1. zinc-blende indium monophosphide in F4̄3m, +2.4% axial strain along [110] at fixed cross-section: DFT-PBE (remark: doubtful: the gap is so narrow that the bands may be inverted) conduction-band effective mass 0.03 m0; vs experiment: unstrained InP (F-43m): electron mass = 0.077 m_e (conductivity)
2. HfSiC₂ in P3m1, biaxial ε∥ = +0.8%, (0001) plane: DFT-PBEsol conduction-band effective mass 0.33 m0
3. K2NiF4-type dibarium stannate, +1.6% [001] uniaxial strain: optB88-vdW conduction-band effective mass 0.36 m0
4. CsAu in Pm-3m, -3.6% uniaxial strain along [001]: DFT-r2SCAN conduction-band effective mass 0.24 m0
5. rock-salt BaTe in Fm-3m: revPBE conduction-band effective mass 0.28 m0
6. GaYN2 in P-4m2: PBE+SOC conduction-band effective mass 0.22 m0
7. cubic SrF2 in Fm-3m: DFT-r2SCAN conduction-band effective mass 0.52 m0
8. ordered Sc₀.₅In₀.₅N in R3̄m: vdW-DF-cx conduction-band effective mass 0.40 m0